Formula & Symmetry & System & Functional & Remark & Result \\
\hline
Os-Al compound OsAl & Pm-3m & vacancy-mediated migration of hafnium, on Al's site, paired with a vacancy of Al, rich limits set by the pure elements or spontaneous vacancies, ignoring other compounds & optB86b-vdW on r²SCAN geometries & the same calculation in r2SCAN missed its lab check; diffusion in real samples may be far faster & activation energy of diffusion with equilibrium vacancies (Os-rich) 6.18 eV; activation energy of diffusion with equilibrium vacancies (Al-rich) 6.91 eV \\
zinc-blende SiGe & F-43m & Hg on Si's site, an ordered alloy, charge 0, spin 1, about C3v symmetry, nucleus: Ge with 3 Si at 2.36 to 2.39 Å and 1 Hg at 2.59 Å, with the most spin, mean of 3 alike & HSE & the ground state is unsure & net spin on the atom (in its Voronoi cell) 0.238 electrons; net s spin on the atom (in its PAW sphere) 0.010 electrons; net p spin on the atom (in its PAW sphere) 0.130 electrons; net d spin on the atom (in its PAW sphere) 0.003 electrons \\
La-doped Pbcn HfO2 (6.25 cat.% La) with compensating O vacancies on 1.56% of O sites & - & clamped to the polar phase's (111) plane at +3% biaxial strain, in its own lowest orientation, one quasi-random Hf30La2O63 cell & r²SCAN+rVV10 & - & mean Bader charge of La 2.16 e; mean Bader charge of Hf 2.73 e; mean Bader charge of O -1.37 e \\
β-Si3N4 & P63/m & P_Si–Ti_Si complex, charge -2, spin 1/2, about C1 symmetry, nucleus: Si with 4 N at 1.67 to 1.77 Å, 2.96 Å from the atom with the most spin & PBEsol on HSE06 geometries & - & net spin on the atom (in its Voronoi cell) 0.006 electrons \\
gas-phase conversion of SiH(CH3)3 to CH3Si(CH3)2PH2 via protonolysis by PH3 with release of H2 & - & - & transition-state theory with Eckart tunneling on ωB97M-V//ωB97X-D3(BJ) & this method missed its lab check on rates & log10 of the reaction probability per collision (100 °C, high-pressure limit) -39.4; log10 of the reaction probability per collision (200 °C, high-pressure limit) -32.2; log10 of the reaction probability per collision (300 °C, high-pressure limit) -27.3; log10 of the reaction probability per collision (400 °C, high-pressure limit) -23.8 \\
P42/nmc tetragonal ZrO2:(V,N), V on 3.12% of cation sites, N on 1.56% of anion sites & - & stress-free, one quasi-random Zr31VO63N cell & r²SCAN & the same calculation in r2SCAN+rVV10 missed its lab check & mean static permittivity (at fixed strain) 53.4; lowest principal static permittivity (at fixed strain) 18.8; middle principal static permittivity (at fixed strain) 69.2; highest principal static permittivity (at fixed strain) 72.1 \\
monoclinic ZrO2 & - & Hf_Zr–Ti_Zr complex, charge -1, spin 1/2, about C1 symmetry, nucleus: O with 1 Ti at 2.03 Å and 2 Zr at 2.04 to 2.11 Å, 2.03 Å from the atom with the most spin & DD-PBE0 on HSE06 geometries & - & isotropic ¹⁷O hyperfine coupling a 4.36 MHz; axial ¹⁷O hyperfine coupling b (A∥ = a + 2b) -1.77 MHz; quadrupole coupling eQVzz/h of ¹⁷O -1.13 MHz; net spin on the atom (in its Voronoi cell) 0.013 electrons \\
oxidation of Si(OH)2F-CH2SiH3 at its Si-C bond by HO2⁻ ion in water (cluster model of SiC or SiCO) & - & 3 further explicit waters, etchant at 1 mol/L, multistep oxidation & ωB97M-V/C-PCM//B3LYP-D4 & this method missed its lab check; probably too high, as this functional overestimates saddles with a long O-O bond & Gibbs energy of the second transition state relative to the separated reactants (C-O forms, Si-C breaks, O-O breaks and H transfer, 25 °C) 107.4 kJ/mol \\
gas-phase oxidative addition of SiH2Cl2 to CoCl2 to form Co(SiH2Cl)Cl3 & - & - & PBE0-D3(BJ)//ωB97X-D3(BJ) & the same calculation in ωB97M-V missed its lab check on transition metals' reaction enthalpies; a species has a lower, rearranged form; a species is a high-lying sextet, not what would really form & reaction enthalpy at 298 K 240.8 kJ/mol \\
3C-SiC & F-43m & La_C, charge +3, La relaxed off the site & PBEsol (partly with r²SCAN force constants) + T-matrix & not checked against measurements; the defect's scattering is probably a little low; a charged defect's resonance can depend on the cell's size; from a small supercell, whose images affect the defect strongly & lowest resonant phonon-scattering frequency (sharp or broad, from the scattering phase shifts) 2.8 THz \\
polar orthorhombic (Pca21) HfO2 with Y on 6.25% of the cation sites and Ta on 6.25% of the cation sites & - & (001) film at -2% biaxial strain, one quasi-random Hf28Y2Ta2O64 cell, uniform polarization reversal with the polar and spacer layers swapping roles & GGA-PBEsol & not checked against measurements & switching barrier 69.8 meV per formula unit; energy of the reversed state relative to the start, with the dopants left in place -1.7 meV per formula unit; spontaneous polarization (half the charge switched along c) 59.8 μC/cm² \\
rhombohedral LaAlO3 & R-3c & Hf_Al–H_i complex, charge 0, atom: Hf with 1 H at 1.88 Å and 6 O at 2.02 to 2.10 Å, part of the defect & r²SCAN ΔSCF & such values missed their lab check, which had only other elements; the frozen core may make Hf's shifts 10 to 20% too large & core-level Hf 4f binding-energy shift (relative to Hf on Al's site at charge +1) -0.44 eV; initial-state part of the Hf 4f shift (relative to Hf on Al's site at charge +1) -0.30 eV; final-state (screening) part of the Hf 4f shift (relative to Hf on Al's site at charge +1) -0.14 eV \\
zircon-type ZrSiO4 & - & N_O, net spin 1 μB at charge +2 and 0 μB at charge +1, in a metastable form at charge +1 & HISS & one charge is never the lowest (negative U); the same atoms are lower as another defect & mass-weighted displacement ΔQ between the charge states (+2/+1) 1.84 amu^½ Å; largest displacement of an atom between the charge states (+2/+1) 0.11 Å \\
gas-phase dissociative ionization e⁻ + TeMe(OSiMe3) → TeMe⁺ + OSiMe3 + 2 e⁻ & - & - & ωB97M-V//ωB97X-D3(BJ) & not checked against measurements & thermochemical threshold energy at 0 K 11.09 eV \\
surface step Si2H6* + Cl* → SiH3SiH2* + HCl* on the Si-terminated CoSi2(111) surface carrying 9.0 preadsorbed Cl per nm² & - & 1.12 nm² cell & rev-vdW-DF2 & this method missed its lab check on clean surfaces' barriers; the barrier may be too high, as the path starts above the reactants' lowest state; the surface itself rearranges; the layer rearranges into a higher form than its reference, and a lower one may exist; may include a further rebuilding of the surface; it binds differently on the clean surface & energy of the transition state less that on the clean surface, both relative to the gas 2.42 eV \\
amorphous In-Ga oxide (In:Ga = 1:5) & - & O atom (bonded to 3 Ga; 3.10 Å from the defect) at an O vacancy holding one H (charge -1; as H on metal; the missing O was bonded to 3 Ga; nearest metals Ga at 1.6 Å, Ga at 1.8 Å, Ga at 2.5 Å, Ga at 3.4 Å and Ga at 3.6 Å) & r²SCAN & not checked against measurements; a learned potential made the glass; metals trap two of the electrons, and in HSE06 such forms are almost never as stable as charge +1; without the cell's charged background, about 0.2 eV higher per unit of positive charge; with the core hole its sign may differ & initial-state O 1s binding-energy shift (relative to its element's mean in the defect-free film) 0.30 eV; initial-state O 1s binding-energy shift (relative to the same atom without the defect) 0.00 eV \\